DFT results

Formula	Space group	Case	Functional	Result	experimental value
Sn2HfGeN4	Cm	+1% uniaxial strain along [010]	RS-DDH	calculated E$_{gap}$ 1.88 eV	-
SnZrBr6	R-3	-	r2SCAN	electron band mass 0.57 m0	-
Al$_2$As$_2$Ba	R-3m	-	PBEsol	E$_{form}$ -0.63 eV/atom	-
GaHfNiPt	F-43m	-	PBEsol	softest optical mode frequency at q = 0 (negative if unstable) 62.59 cm^-1	-
S$_2$SeSn$_6$Te$_3$	C2/m	in the Pb$_6$S$_2$SeTe$_3$ lattice	HISS+SOC	calculated E$_{gap}$ 0.27 eV	-
WP$_2$ (tungsten diphosphide)	Cmc2$_1$	+4.5% shear, axes [010] and [100]	HSE06	N(E) within ~0.2 eV of E$_F$ 0.138 states/eV per atom	-
γ-silicon nitride	-	-	PBE0	calculated E$_{gap}$ 5.56 eV	band gap = 4.8 eV (c (cubic))
CrNb$_3$V$_2$	Cmmm	ε$_{biax}$ = +3.6% in the (001) plane, all other strains zero	HSE06	N(E) within ~0.2 eV of E$_F$ 0.860 states/eV per atom; E(ε) − E(0) 49.55 meV/atom; average in-plane stress (tensile positive) 13.37 GPa	-
B1 chromium monocarbide	-	under biaxial strain of +0.8% in the (110) plane	PBEsol	volume per atom 8.3 Å³/atom	-
B$_5$InP$_3$Sb$_3$	P3m1	-	HSE06	volume per atom 16.9 Å³/atom	-
Pb4MgS3Se2	I4mm	-	HSE06	calculated E$_g$^dir 1.224 eV; harmonic average of the effective mass of holes over crystal directions 0.268 m0	-
Cs2K2GaI5	C2	-	r2SCAN	harmonic average of the effective mass of holes over crystal directions 1.823 m0; highest zone-center phonon frequency of the computed cell 105.9 cm^-1; E$_{mix}$ (ref. K$_4$GaI$_5$ and Cs$_4$GaI$_5$, both I4) 14.42 meV/atom	-